When interstitial S at the (10 -6 -4 1)/(8 -6 -2 -9) asymmetric grain boundary (70°) of hcp Ru (site ranked 2 of 76 from the most stable by a learned potential, 0.99 solute atoms per nm²) is calculated with PBEsol (remark: not checked against measurements; the solute changed the boundary's structure), the energy change on moving the solute from its most stable site in bulk Ru to this site (negative if bound) is -2.77 eV.